r2SCAN predicts that LiO3(010) (space group Imm2, no. 44) (12.4 Å film) has a specific surface energy of 0.6 J/m^2. HSE06 gives CaIrIn2(010) (space group Cmcm, no. 63) (10.4 Å film) (remark: doubtful: it includes the strain energy of another functional's geometry) a specific surface energy of 0.7 J/m^2.